Computed values

crystal, space group, functional, volume [Å³ per atom]
monoclinic FeCoB2, P21/m, DFT-PBEsol, 7.7
trigonal ordered Cd0.5Zn0.5S, P3m1, BLYP, 24.0